amorphous Ga-Zn oxide (Ga:Zn = 2:1), O atom (neighbours Ga at 1.89 Å (which has 3 O), Ga at 1.89 Å (4 O), Zn at 1.95 Å (4 O); 3.06 Å from the defect) at an O vacancy (charge 0; the missing O was bonded to 3 Ga; nearest metals Ga at 1.3 Å, Ga at 1.8 Å, Ga at 2.9 Å, Zn at 3.4 Å and Ga at 3.5 Å) by r2SCAN with a full core hole (remark: such values missed their lab check; a learned potential made the glass; includes a lasting rearrangement of the glass) → ΔE_onset (O K-edge XAS, relative to the same atom without the defect) -0.42 eV, O K-edge XAS centroid shift vs. the same atom in the defect-free structure 0.15 eV
a-In-Ga-O (cation ratio In:Ga = 2:1), O atom (neighbours In at 2.19 Å (which has 6 O), In at 2.20 Å (5 O), In at 2.25 Å (6 O), In at 2.30 Å (6 O); 2.02 Å from the defect) at an O vacancy (charge +2; the missing O was bonded to 2 In and 2 Ga; nearest metals Ga at 2.3 Å, Ga at 2.3 Å, In at 2.4 Å, In at 2.4 Å and In at 3.6 Å) by r2SCAN with a full core hole (remark: such values missed their lab check; a learned potential made the glass) → ΔE_onset (O K-edge XAS, relative to the same atom without the defect) 0.13 eV, O K-edge XAS centroid shift vs. the same atom in the defect-free structure -0.65 eV